{"formula": "In4NAs3", "sg": "#160", "case": "+2.4% (10-10) biaxial strain, out-of-plane dimension fixed", "xc": "PET-OMAD-S (machine-learned potential)", "E_strain [meV atom⁻¹]": 12.20, "mean in-plane normal stress in the tension-positive convention [GPa]": 3.101}
{"formula": "zeta phase FeZn13", "case": "+1.6% (001) biaxial strain, out-of-plane dimension fixed", "xc": "PET-OMAD-S (machine-learned potential)", "E_strain [meV atom⁻¹]": 4.425, "mean in-plane normal stress in the tension-positive convention [GPa]": 3.098}
{"formula": "SnSi4Ge5", "sg": "I-4m2", "case": "-1% uniaxial strain along [110]", "xc": "DFT-LDA", "E_strain [meV atom⁻¹]": 0.729, "σ (uniaxial, tension positive) [GPa]": -1.065}
{"formula": "Li4CoF7", "sg": "#216", "case": "+0.75% (001) biaxial strain", "xc": "PET-OMat-S (machine-learned potential)", "E_strain [meV atom⁻¹]": 0.222, "mean in-plane normal stress in the tension-positive convention [GPa]": 0.304}